DLPNO-CCSD(T)/CBS//B3LYP-D4 plus ωB97M-V/SMD solvation with no outer waters run on ligand substitution in water (C₆H₄O₂²⁻ + [Al(H₂O)₆]³⁺ ⇌ [Al(C₆H₄O₂)(H₂O)₄]⁺ + 2 H₂O), ligand, in any protonation state: catecholate (remark: the same calculation in ωB97M-V/SMD missed its lab check; the method's mean absolute error on like measurements is 9.5 log units) finished: log10 of the binding constant at 25 °C = 41.4
LAK on r²SCAN geometries run on amorphous InGaZnO₄ generated with a cooling rate of 270 K/ps, O atom (bonded to 1 In, 1 Ga and 1 Zn; 2.71 Å from the defect) at interstitial H (charge -1; as H on metal; nearest metals Zn at 1.7 Å, In at 1.8 Å, Zn at 2.9 Å, Ga at 3.2 Å and In at 3.4 Å) (remark: such values missed their lab check; a learned potential made the glass; usually not the lowest form at this charge; includes a lasting rearrangement of the glass) finished: quadrupole coupling C_Q of ¹⁷O = 3.79 MHz
a collision-limit estimate on r²SCAN-D4//PBE0-D3(BJ) with Lindemann falloff run on gas-phase reaction Ir(MeCp)(cod) → Ir(cyclo[CH2CH2CHCHCH2CHCHCH])(MeCp) + H, cod: 1,5-cyclooctadiene (remark: not checked against measurements) finished: log10 of an upper bound on the rate constant in s⁻¹ (300 °C, in 100 Pa of N2) = -15.6
r²SCAN + Landauer transport run on the fcc Ir(111) / one sheet of 2H-TaS2 / fcc Ir(111) junction, listed from the bottom up, matched at 13:9:13 surface cells, strained by up to 1%, each crystal's close-packed rows turned from the last one's by 14° then 14°, the two leads twinned, taking the sheet's zigzag rows (remark: this method missed its lab check on sharp joins of pure metals; an idealized interface) finished: specific resistance = 3.33 fΩ m², mean electron reflection probability = 86.2 %, Landauer conductance per area = 0.2585 ×10¹⁵ S/m²
RPBE ΔSCF on r²SCAN+rVV10 geometries run on bare (111)-oriented copper surface, surface Cu atom (bonded to 9 Cu; level with the surface's top heavy atom; one of 16 alike) finished: core-level Cu 2p3/2 binding energy (from the Fermi level, calibrated to one measured line) = 932.50 eV, core-level Cu 2p3/2 binding-energy shift (relative to the substrate's own line) = -0.31 eV
detailed balance with unit sticking on r²SCAN+rVV10//rev-vdW-DF2 run on H₂* on the Si-terminated RhSi(011) surface (MnP structure type, axes b < a < c) (remark: the same calculation in rev-vdW-DF2 missed its lab check on binding energies) finished: log10 of the desorption rate constant in s⁻¹ (200 °C) = 11.7, log10 of the desorption rate constant in s⁻¹ (300 °C) = 11.7, log10 of the desorption rate constant in s⁻¹ (400 °C) = 11.6
r²SCAN-D4//PBE0-D3(BJ) run on gas-phase reaction TiCl3(OiPr) → TiCl3(OH) + propene (remark: not checked against measurements) finished: activation enthalpy at 298 K (one step) = 188.3 kJ/mol
r²SCAN+rVV10 with HSE06 band edges run on 2H-molybdenum(IV) sulfide, Ce incorporated on the Mo sublattice, with the pure elements as reservoirs (remark: not checked against measurements) finished: formation energy with Fermi level in mid gap = 0.54 eV, most stable charge with Fermi level in mid gap = -1 e